Simulation summary

cadmium aluminate (space group Imma, no. 74)
functional: PBEsol
density: 5.147 g/cm3
mean NN distance: 1.889 Å
lattice parameter a: 5.791 Å
length of lattice vector b: 6.058 Å
length of lattice vector c: 8.475 Å
shortest interatomic distance involving Cd: 2.213 Å

CdHg2S3 (space group P3m1, no. 156)
functional: PBEsol
density: 6.674 g/cm3
mean NN distance: 2.539 Å
lattice parameter a: 4.154 Å
length of lattice vector c: 10.15 Å
mean S-site bond distance (CN = 4): 2.542 Å

Ru2Ag2AlAs (space group P4mm, no. 99)
functional: PBEsol
density: 8.898 g/cm3
mean NN distance: 2.511 Å
lattice parameter a: 3.909 Å
length of lattice vector c: 6.348 Å
mean Ru-site bond distance (CN = 4): 2.480 Å

KI (space group Pm-3m), +2.4% biaxial strain in the (110) plane
functional: PBEsol
density: 3.541 g/cm3
mean NN distance: 3.645 Å
minimum first-shell coordination distance d_min of I: 3.645 Å
longest center-to-vertex distance in the I coordination polyhedron: 3.752 Å
relative change in the (110) interplanar spacing: -2.018 %
measured: unstrained KI (Fm-3m): density = 3.12 g/cm³ (293 to 298 K)